Crystal	Symmetry	Case	Theory	Remark	Result	observed
rhombohedral Fe3Ni	R-3m, No. 166	-	LAK	-	DOS within ~0.2 eV of EF 0.490 states/eV per atom; average vF 5.006 10⁵ m/s; near-EF spin polarization -54.40 %; highest spin magnetic moment among all atomic sites 2.802 μB	-
trigonal lithium hexafluorohafnate	P-31m, No. 162	under an applied pressure of 6 GPa	PBEsol	-	total (electronic + ionic) dielectric constant 8.5	-
trigonal C6H10O3	P32, No. 145	under an applied pressure of 4 GPa	r²SCAN+D3(BJ)	-	theoretical Eg^dir 4.877 eV	-
MnCoGe	P63/mmc	-1.5% uniaxial strain along [11-20]	MACE-MPA-0 (machine-learned potential)	-	E(ε) − E(0) 2.128 meV per atom; σ_uniaxial (tensile > 0) -3.593 GPa	-
triclinic C10HgMn2O10	P-1, No. 2	-	CAM-B3LYP	-	theoretical Eg^dir 6.785 eV	-
tetragonal Ge2TeSe	P4/mmm, No. 123	uniaxial strain ∥ [110]: -0.5%	LDA	-	E(ε) − E(0) 0.423 meV per atom; σ_uniaxial (tensile > 0) -1.031 GPa	-
hexagonal tantalum(IV) sulfide	P-6m2, No. 187	-	LDA	doubtful: it includes the strain energy of another functional's geometry	formation energy per atom -1.23 eV atom⁻¹	TaS2 (hexagonal): formation enthalpy = -354 kJ/mol, or -1.223 eV/atom (298 K)
tetragonal Ga4Cu2VZr	P4mm, No. 99	uniaxial strain ∥ [100]: -3%	PBEsol	-	DOS within ~0.2 eV of EF 0.551 states/eV per atom; E(ε) − E(0) 6.149 meV per atom; σ_uniaxial (tensile > 0) -4.311 GPa	-